Simulation summary

[r2SCAN] InFeHf2 in P4/mmm, no. 123: energy of formation = -0.12 eV per atom
[AM05] CrB-type YGe (remark: doubtful: it includes the strain energy of another functional's geometry): energy of formation = -0.95 eV per atom
[HSE06] CuRbF6 in R-3, no. 148: energy of formation = -1.30 eV per atom
[PBEsol] Ce2NOCl in P3m1: energy of formation = -2.39 eV per atom
[rev-vdW-DF2] Sn2As2Te5 in P-3m1: energy of formation = -0.13 eV per atom
[PBEsol] FeLa2O4 in I4/mmm, no. 139: energy of formation = -2.78 eV per atom
[SevenNet-l3i5 (machine-learned potential)] Pt7Ta in C2/m, no. 12: energy of formation = -0.42 eV per atom
[RPA@r2SCAN] sodium hydroselenide in P4/nmm, no. 129: energy of formation = -0.70 eV per atom [measured: NaHSe (II, R-3m): formation enthalpy = -27.8 kcal/mol, or -0.402 eV/atom]
[rev-vdW-DF2] MoNb2Se2Te4 in P3m1, no. 156: energy of formation = -0.45 eV per atom
[WC] NbGaBa2O6 in Fm-3m, no. 225 (remark: doubtful: it includes the strain energy of another functional's geometry): energy of formation = -2.77 eV per atom
[r2SCAN] Sn2Ir2Mg in Pmmn, no. 59: energy of formation = -0.37 eV per atom
[r2SCAN] CCdTS in Ama2, no. 40: energy of formation = -0.44 eV per atom
[r2SCAN+rVV10] indium orthoniobate in P-1, no. 2 (remark: doubtful: the cell isn't fully relaxed): energy of formation = -2.51 eV per atom
[PBEsol] Fe4PdAl5 in P4/mmm: energy of formation = -0.48 eV per atom
[AM05] GeSb2S4 in I-4m2, no. 119: energy of formation = -0.13 eV per atom
[r2SCAN+D3(BJ)-ATM] C12H16CdN2Te8 in C2/m, no. 12: energy of formation = 0.19 eV per atom
[LDA] ZnIr3Re2 in P4/mmm, no. 123: energy of formation = -0.22 eV per atom
[PBEsol] Zn2HgPb2Se5 in R3m, no. 160: energy of formation = -0.38 eV per atom
[r2SCAN] ordered Cd0.5Hg0.5MnS2 in I-42m, no. 121: energy of formation = -0.79 eV per atom
[PBEsol] Ni12WMg3 in P4/mmm, no. 123: energy of formation = -0.09 eV per atom
[r2SCAN] Cs2RbIrO6 in Fm-3m: energy of formation = -1.11 eV per atom
[MACE-MPA-0 (machine-learned potential)] FeNi8Ag2 in C2/m: energy of formation = 0.12 eV per atom
[N12] AlScLa2O6 in I4/m, no. 87 (remark: doubtful: it includes the strain energy of another functional's geometry): energy of formation = -3.39 eV per atom
[vdW-DF-cx] CoPtRu2Si5 in P3m1 (remark: doubtful: it includes the strain energy of another functional's geometry): energy of formation = -0.27 eV per atom
[PBEsol] Nb3B4 in Immm: energy of formation = -0.85 eV per atom
[SCAN+rVV10] Ni2IrV2Si4 in P3m1, no. 156: energy of formation = -0.30 eV per atom
[mBEEF] SnTiS4 in P-4m2, no. 115 (remark: doubtful: it includes the strain energy of another functional's geometry): energy of formation = -0.88 eV per atom
[LDA] CuNi in Pm-3m, no. 221: energy of formation = 0.08 eV per atom
[r2SCAN] PbHfSr2Se6 in P4mm, no. 99: energy of formation = -1.20 eV per atom
[PBEsol] Bi3In3Pd in I4mm, no. 107: energy of formation = -0.08 eV per atom
[PBEsol] iron palladium in Pm-3m, no. 221 (remark: not the ground state): energy of formation = 0.10 eV per atom
[PET-OMat-S (machine-learned potential)] LaLiCu2Ni2 in P-3m1: energy of formation = -0.12 eV per atom